compound, space group, case, functional, remark, result, measured
rhombohedral potassium manganese platinum selenide K2MnPt3Se6, No. 166, -, r2SCAN+rVV10, -, heat of formation -0.76 eV atom⁻¹, -
rhombohedral GeClF3, No. 160, -, DFT (r2SCAN), -, crystallographic density D_x 2.52 g/cm³; formation energy ΔE_cp relative to the most competing phases 16 meV per atom, -
cubic manganese phosphide MnP, No. 198, ISPIN = 1, DFT-PBE, -, crystallographic density D_x 6.29 g/cm³; energy of cohesion 4.21 eV atom⁻¹, MnP (Pnma): density = 5.706 g/cm³ (X-ray)
tetragonal beryllium indium telluride BeIn2Te4, No. 82, -, r2SCAN+rVV10, -, crystallographic density D_x 5.62 g/cm³; formation energy ΔE_cp relative to the most competing phases -9 meV per atom; energy of cohesion 3.18 eV atom⁻¹, -
CuGa2PN4, I-4, -, DFT (r2SCAN), -, electronic contribution to the dielectric constant from r2SCAN 5.83, -
orthorhombic molybdenum chromium silicide MoCr2Si6, No. 21, -, DFT (r2SCAN), -, magnetic moment 0.00 μ_B/atom, -
orthorhombic TlLiPo, No. 62, -, hybrid DFT (HSE06), -, theoretical smallest direct gap 1.45 eV, -
cubic yttrium cadmium oxide Y2CdO4, No. 227, -, r2SCAN+U, -, magnetic moment 0.00 μ_B/atom, -
Re2Al3Si, C2, no spin, DFT (r2SCAN), -, compression modulus 211 GPa, -
monoclinic CrSbF8, No. 15, -, r2SCAN+U, the magnetic order is undecided, maximum local magnetic moment 2.42 μ_B; magnetization 0.20 T; energy gain of the FM state over the most stable alternative spin configuration 0.0 meV per magnetic atom, -
monoclinic potassium tungsten nitride K3WN3, No. 12, -, DFT (r2SCAN), -, average volume per atom 20.3 A^3/atom, -
monoclinic (C4H4N2)(Br2), No. 12, -, r2SCAN+D4, -, average volume per atom 13.7 A^3/atom, -